First-principles data

With r2SCAN+SOC, we obtain for the (010) surface of ordered LaGa0.5Al2.5 (Amm2) (16.5 Å thick film) a work function of 3.47 eV. With AM05, we obtain for a neutral oxygen monovacancy (V_O) (next to 1 Ge, 1 Hf and 1 Si) in GeHfO8Si2 (Immm) (periodic cell with 36 atoms) a theoretical widest gap near the Fermi level of 2.276 eV and a theoretical gap between filled and empty levels of 2.276 eV. Calculations on the (11-20) surface of GdOPZn (R-3m) (3.9 Å thick film) with HSE yield a net magnetic moment of 1.75 μB per atom. Calculations on AlPt5 (C2/m) with r²SCAN yield a lattice constant a of 11.89 Å, a lattice constant b of 2.818 Å, a lattice constant c of 5.552 Å, a density of 18.51 g/cm³, a mean distance to the nearest neighbour of 2.671 Å and a β of the conventional cell of 104.8 °.